Computed values

HSE gives K4AgAu3Zr2S8 in C2 (remark: doubtful: it includes the strain energy of another functional's geometry) an energy of mixing from K2Ag2ZrS4 and K2Au2ZrS4 in the C222 structure of -0.023 meV/atom.